Calculated properties

Ac2Ti2O7 in Cmc21, orthorhombic by r²SCAN -> calculated minimum direct energy gap 3.32 eV
Li2Mg3GeSi in R3m, rhombohedral by HSE06 -> calculated minimum direct energy gap 1.13 eV, theoretical density 2.41 g/cc, decomposition energy ΔEd (compound minus competing phases) 6 meV/atom
Cs3FeBr5 in I4/mcm, tetragonal by r²SCAN+U -> calculated minimum direct energy gap 2.87 eV
RbGa3S5 in I212121, orthorhombic by HSE06 -> calculated minimum direct energy gap 3.21 eV
SrLuAgTe3 in Cmcm, orthorhombic by HSE06 -> calculated minimum direct energy gap 1.71 eV
MnO2 in Fd-3m, cubic by r²SCAN -> calculated minimum direct energy gap 2.38 eV [expt.: MnO2 (β, P42/mnm): band gap = 0.26 eV]
MnAsO4 in C2/c, monoclinic by HSE06 -> calculated minimum direct energy gap 2.74 eV
YCuMgSe2S in Cmcm, orthorhombic by HSE06 -> calculated minimum direct energy gap 2.24 eV, theoretical density 5.20 g/cc, decomposition energy ΔEd (compound minus competing phases) 56 meV/atom